Task: estimate the PBEsol ΔSCF on HSE06 geometries result for an O atom (bonded to 2 Si at 1.60 to 1.62 Å with an angle of 159°; 3.9 Å from the defect's centre; 1.9 Å into the amorphous SiO2 from the interface) at a Si dangling bond (backed by three Si, a centre of the Pb family) (charge -1; 0.6 Å into the Si from the interface) in a stack of Si(111) with an overlayer of SiO2 (model 2) (remark: atoms' shifts narrowly missed their lab check; one small model of the interface).
Answer: XPS binding-energy shift of O 1s from the same atom's defect-free value -0.44 eV, initial-state O 1s binding energy shift relative to the same atom in the defect-free structure -0.42 eV and final-state contribution to the O 1s core-level shift relative to the same atom without the defect -0.02 eV

Q: What does r²SCAN ΔSCF on r²SCAN+rVV10 geometries give for an O atom (bonded to H and O, and to Hf of the surface) of intact adsorbed H2O2 on hydroxylated monoclinic HfO2(001) surface (7.6 bridging OH/nm²) (surface concentration Γ = 0.95 nm⁻²) (remark: not checked against measurements; less sure, as electrons probably drifted into a level that the hole pulls down)?
A: The shift in oxygen 1s binding energy from that of oxygen bonded to hydrogen and oxygen in H2O2 vapor is -0.93 eV and the O 1s final-state shift referenced to the O bonded to O and H in H2O2(g) is -2.42 eV.

Q: What does HSE06 ΔSCF on r²SCAN geometries give for an O atom (neighbours Zn at 1.94 Å (which has 4 O), Zn at 2.08 Å (4 O), Zn at 2.09 Å (4 O), In at 2.18 Å (5 O); 2.6 Å from the defect) at interstitial H (charge -1; as H on metal; nearest metals Zn at 1.7 Å, Zn at 1.8 Å, Zn at 2.8 Å, Zn at 3.1 Å and In at 3.5 Å) in amorphous In-Zn-O with In:Zn = 1:1 (remark: not checked against measurements; a learned potential made the glass; usually not the lowest form at this charge; without the cell's charged background, about 0.2 eV higher per unit of positive charge)?
A: The ΔEB(O 1s) with respect to the pristine-film O average is -0.63 eV.

Task: estimate the HSE06 ΔSCF on r²SCAN geometries result for an O atom (neighbours Ga at 1.89 Å (which has 3 O), Ga at 1.98 Å (5 O), Ga at 2.06 Å (5 O); 3.02 Å from the defect) at an O vacancy (charge 0; the missing O was bonded to 3 Ga and 1 Zn; nearest metals Ga at 1.4 Å, Ga at 1.8 Å, Zn at 2.6 Å, Ga at 2.8 Å and Ga at 3.5 Å) in amorphous Ga-Zn oxide (Ga:Zn = 5:1) (remark: not checked against measurements; a learned potential made the glass; includes a lasting rearrangement of the glass).
Answer: ΔEB(O 1s) with respect to the pristine-film O average -1.24 eV

Task: estimate the HSE06 ΔSCF on r²SCAN geometries result for a hydroxyl's O at interstitial H (charge +1) in amorphous In-Ga-Zn oxide (In:Ga:Zn = 2:3:1) (remark: a learned potential made the glass; without the cell's charged background, about 0.2 eV higher per unit of positive charge; some sites aren't minima in HSE06; some sites include a lasting rearrangement of the glass).
Answer: mean O 1s binding energy of 34 sites minus that of all O atoms in the defect-free film 1.39 eV, lowest O 1s core-level shift among 34 sites, relative to the mean O 1s binding energy of the defect-free film 0.89 eV, shift in O 1s core-electron binding energy (ΔCEBE) from the O average of the film without defects, maximum of 34 sites 2.18 eV, O 1s ⟨ΔEb⟩ over the 4 sites with bonds to 2 Ga (zero at the mean O binding energy of the film without defects) 1.66 eV, ΔBE(O 1s) vs. the defect-free film's O mean, avg. of the 3 sites bonded to 2 In + 1 Zn 1.24 eV and O 1s ⟨ΔEb⟩ over the 6 sites with bonds to 3 In (zero at the mean O binding energy of the film without defects) 1.34 eV

Q: What does r²SCAN ΔSCF give for an O atom (neighbours Ga at 1.91 Å (which has 6 O), In at 2.06 Å (5 O), In at 2.12 Å (6 O)) in amorphous In-Ga oxide (In:Ga = 2:1) (defect-free, quenched sample 5) (remark: not checked against measurements; a learned potential made the glass)?
A: The ΔEB(O 1s) with respect to the pristine-film O average is -0.48 eV.

Q: What does r²SCAN ΔSCF give for an O atom (neighbours In at 2.10 Å (which has 5 O), In at 2.18 Å (5 O), In at 2.35 Å (5 O), In at 2.38 Å (5 O); 2.6 Å from the defect) at an O vacancy holding two H (charge 0; as two H on metals; the missing O was bonded to 4 In; nearest metals In at 2.2 Å, In at 2.2 Å, In at 2.2 Å, In at 2.4 Å and In at 3.7 Å) in amorphous In-Ga-O with In:Ga = 3:1 (remark: not checked against measurements; a learned potential made the glass)?
A: The ΔEB(O 1s) with respect to the pristine-film O average is -0.10 eV.

Q: What does r²SCAN ΔSCF on HSE06 geometries give for an O atom (bonded to 2 Ge at 1.76 Å with an angle of 125°; 4.2 Å from the defect's centre; 5.0 Å into the amorphous GeO2 from the interface) at a Ge dangling bond (backed by three O) (charge -1; 3.4 Å into the amorphous GeO2 from the interface) in a stack of GeO2/Ge(001) stack (remark: atoms' shifts narrowly missed their lab check; one small model of the interface)?
A: The O 1s core-level shift with respect to the mean binding energy in the interior of a-GeO2 without the defect is -0.45 eV.

Q: What does r²SCAN ΔSCF on r²SCAN+rVV10 geometries give for an O atom (bonded to C and Al, and to Zr of the surface) of intact adsorbed AlMe2(OiPr) on clean (-111)-oriented monoclinic ZrO2 surface (surface concentration Γ = 0.75 nm⁻²) (remark: not checked against measurements)?
A: The chemical shift ΔEb of the O 1s photoelectron line, taking O attached to C and Al in gas-phase AlMe₂(OiPr) as zero is 0.07 eV, the initial-state part of the O 1s shift (relative to O bonded to C and Al in gaseous AlMe2(OiPr)) is 1.56 eV and the final-state (screening) part of the O 1s shift (relative to O bonded to C and Al in gaseous AlMe2(OiPr)) is -1.49 eV.

Q: What does LAK ΔSCF on r²SCAN geometries give for an O atom (neighbours Ga at 1.82 Å (which has 4 O), Ga at 1.84 Å (4 O); 3.78 Å from the defect) at an O vacancy (charge 0; the missing O was bonded to 2 In and 1 Ga; nearest metals In at 1.6 Å, Ga at 1.8 Å, In at 2.7 Å, Ga at 3.0 Å and Ga at 3.3 Å) in amorphous In-Ga-O with In:Ga = 1:2 (remark: not checked against measurements; a learned potential made the glass)?
A: The ΔEB(O 1s) with respect to the pristine-film O average is -0.21 eV.

Q: What does r²SCAN ΔSCF on HSE06 geometries give for an O atom (bonded to 3 Hf at 2.09 to 2.22 Å and 1 Zn at 2.17 Å; 1.5 Å into the amorphous HfO2 from the interface) in a stack of amorphous HfO2 on amorphous InGaZnO4 (remark: atoms' shifts narrowly missed their lab check; one small model of the interface)?
A: The O 1s binding energy shift relative to the average inside the amorphous HfO2 is 0.41 eV.

Task: estimate the PBEsol ΔSCF on HSE06 geometries result for an O atom (bonded to 3 Zn at 1.96 to 2.04 Å and 1 In at 2.14 Å; 2.9 Å from the defect's centre; 2.8 Å into the amorphous InGaZn4O7 from the interface) at an O vacancy with added N (charge 0; spin moment 1 μB; 2.2 Å into the amorphous InGaZn4O7 from the interface) in a stack of bilayer of a-Al2O3 on top of a-InGaZn4O7 (remark: atoms' shifts narrowly missed their lab check; one small model of the interface; the mean of any spin-split line).
Answer: XPS binding-energy shift of O 1s from the same atom's defect-free value -0.09 eV

Task: estimate the r²SCAN ΔSCF result for an O atom (neighbours Ga at 1.78 Å (which has 4 O), Ga at 1.85 Å (5 O), Ga at 2.03 Å (5 O)) in amorphous In-Ga oxide (In:Ga = 1:5) (defect-free, quenched sample 3) (remark: not checked against measurements; a learned potential made the glass).
Answer: ΔEB(O 1s) with respect to the pristine-film O average 0.21 eV

Task: estimate the PBEsol ΔSCF on HSE06 geometries result for an O atom (bonded to 2 Si at 1.62 to 1.66 Å with an angle of 118°; 5.2 Å from the defect's centre; 1.2 Å into the amorphous SiO2 from the interface) at an O vacancy (charge -1; spin moment 1 μB; 2.5 Å into the monoclinic HfO2 from the interface) in a stack of amorphous SiO2 with a monoclinic HfO2(001) overlayer (remark: atoms' shifts narrowly missed their lab check; one small model of the interface; the mean of any spin-split line).
Answer: XPS binding-energy shift of O 1s from the same atom's defect-free value -0.24 eV

Q: What does HSE06 ΔSCF on r²SCAN+rVV10 geometries give for an O atom (in C10H26MoN3O; bonded to H and Mo; accepting 2 H bonds from O, donating an H bond to O) of the adsorbed product of the step O-Mo(NtBu)2(NMe2)* + H2O → O-Mo(NtBu)(NHtBu)(NMe2)(OH)* (earlier: Mo(NtBu)2(NMe2)2 binds at O-H and loses NMe2 as HNMe2) on OH-terminated α-cristobalite SiO2(101) bearing 4.9 single Si–OH groups per square nanometer (surface concentration Γ = 0.61 nm⁻²) (remark: not checked against measurements; the product may have lower forms)?
A: The ΔEB(O 1s) relative to O bound to 2 H in H2O(g) is -3.47 eV.

Q: What does r²SCAN ΔSCF give for an O atom (neighbours In at 2.06 Å (which has 5 O), In at 2.07 Å (5 O), In at 2.07 Å (6 O); 2.51 Å from the defect) at an O vacancy (charge 0; the missing O was bonded to 4 In; nearest metals In at 1.9 Å, In at 2.0 Å, In at 2.4 Å, In at 2.5 Å and In at 3.6 Å) in am-In2O3 (remark: not checked against measurements; a learned potential made the glass; it may ionize in a larger cell)?
A: The ΔEB(O 1s) with respect to the pristine-film O average is -0.07 eV.

Task: estimate the HSE06 ΔSCF on r²SCAN geometries result for an O atom (neighbours In at 2.02 Å (which has 4 O), In at 2.09 Å (5 O), In at 2.16 Å (5 O); 2.61 Å from the defect) at an O vacancy (charge 0; the missing O was bonded to 1 In, 1 Ga and 1 Zn; nearest metals Zn at 1.6 Å, Ga at 1.6 Å, In at 2.2 Å, Ga at 3.2 Å and Ga at 3.7 Å) in amorphous In-Ga-Zn oxide (In:Ga:Zn = 3:2:1) (remark: not checked against measurements; a learned potential made the glass).
Answer: ΔEB(O 1s) with respect to the pristine-film O average -0.15 eV

Q: What does HSE06 ΔSCF on r²SCAN geometries give for an O atom (neighbours Zn at 1.97 Å (which has 4 O), In at 2.15 Å (4 O), In at 2.22 Å (6 O), In at 2.34 Å (6 O); 2.69 Å from the defect) at an O vacancy (charge +2; the missing O was bonded to 3 In; nearest metals In at 2.0 Å, In at 2.5 Å, In at 3.4 Å, In at 3.5 Å and In at 3.7 Å) in amorphous In-Zn-O with In:Zn = 2:1 (remark: not checked against measurements; a learned potential made the glass; without the cell's charged background, about 0.2 eV higher per unit of positive charge)?
A: The ΔEB(O 1s) with respect to the pristine-film O average is 0.35 eV.

Q: What does PBEsol ΔSCF on r²SCAN geometries give for a sodium atom occupying a tin lattice site (Na_Sn) in alpha-OSn (P4/nmm) (charge -1, atom: O with 3 Sn at 2.13 to 2.16 Å and 1 Na at 2.30 Å, 2.3 Å from the defect) (remark: such values missed their lab check)?
A: The O 1s core-level shift relative to the perfect crystal is -0.48 eV.

Q: What does r²SCAN ΔSCF on r²SCAN+rVV10 geometries give for an O atom (bonded to Ru; accepting an H bond from N; one of 2 alike) of intact adsorbed RuO4 on TiN(111) with a full NH adlayer extending the nitrogen sublattice (surface concentration Γ = 1.08 nm⁻²) (remark: not checked against measurements; an idealized termination; a bond of the surface opens)?
A: The O 1s BE shift (after adding the work function of the surface without adsorbates, reference: O attached to Ru in RuO4 vapor) is -7.45 eV, the O 1s BE shift, initial-state part (adsorbate-free surface WF added, reference: O bonded to Ru in gas-phase RuO4) is -3.79 eV and the O 1s BE shift due to final-state effects, referenced to O bound to Ru in RuO4 vapor (WF of the adsorbate-free surface added to the BE) is -3.66 eV.

Task: estimate the LAK ΔSCF on r²SCAN geometries result for an O atom (of a hydroxyl; neighbours Ga at 1.94 Å (which has 3 O), Zn at 2.10 Å (4 O), Zn at 2.12 Å (4 O); H at 0.981 Å; 0.98 Å from the defect) at interstitial H (charge -1; as a hydroxyl; nearest metals Zn at 2.4 Å, Zn at 2.5 Å, Ga at 2.6 Å, Zn at 2.7 Å and Ga at 3.2 Å) in amorphous Ga-Zn-O with Ga:Zn = 1:2 (remark: a learned potential made the glass; the structure isn't a minimum in HSE06; metals trap two of the electrons, and in HSE06 such forms are almost never as stable as charge +1; includes a lasting rearrangement of the glass; without the cell's charged background, about 0.2 eV higher per unit of positive charge).
Answer: ΔEB(O 1s) with respect to the pristine-film O average 1.46 eV

Q: What does r²SCAN ΔSCF give for an O atom (neighbours In at 2.16 Å (which has 6 O), In at 2.17 Å (6 O), In at 2.19 Å (5 O), In at 2.20 Å (5 O); 2.98 Å from the defect) at an O vacancy (charge +2; the missing O was bonded to 2 In and 2 Zn; nearest metals In at 2.3 Å, In at 2.6 Å, Zn at 2.7 Å, Zn at 3.0 Å and Zn at 3.1 Å) in amorphous In-Ga-Zn-O (In:Ga:Zn = 2:1:3) (remark: not checked against measurements; a learned potential made the glass; without the cell's charged background, about 0.2 eV higher per unit of positive charge)?
A: The ΔEB(O 1s) with respect to the pristine-film O average is 0.47 eV.

Q: What does PBEsol ΔSCF on HSE06 geometries give for an O atom (bonded to 2 Si at 1.70 to 1.75 Å, 1 Zr at 2.33 Å and 1 Hf at 2.59 Å; 2.3 Å from the defect's centre; 0.2 Å into the amorphous SiO2 from the interface) at an O vacancy (charge 0; 0.4 Å into the orthorhombic Hf0.5Zr0.5O2 from the interface) in a stack of orthorhombic-phase (100) Hf0.5Zr0.5O2 on top of a-SiO2 (remark: atoms' shifts narrowly missed their lab check; one small model of the interface; the alloy is an ordered stand-in)?
A: The XPS binding-energy shift of O 1s from the same atom's defect-free value is -0.45 eV, the initial-state O 1s binding energy shift relative to the same atom in the defect-free structure is -0.12 eV and the final-state contribution to the O 1s core-level shift relative to the same atom without the defect is -0.33 eV.

Q: What does PBEsol ΔSCF on HSE06 geometries give for an O atom (bonded to 2 Si at 1.64 to 1.68 Å with an angle of 140°; 5.8 Å from the defect's centre; 0.1 Å into the Si from the Si/SiO2 interface at the channel's upper face) at interstitial H (charge -1; 1.4 Å into the amorphous SiO2 from the Si/SiO2 interface at the channel's upper face) in a stack of HfO2/SiO2/Si(001) (remark: atoms' shifts narrowly missed their lab check; one small model of the interface)?
A: The XPS binding-energy shift of O 1s from the same atom's defect-free value is -0.30 eV, the initial-state O 1s binding energy shift relative to the same atom in the defect-free structure is -0.28 eV and the final-state contribution to the O 1s core-level shift relative to the same atom without the defect is -0.02 eV.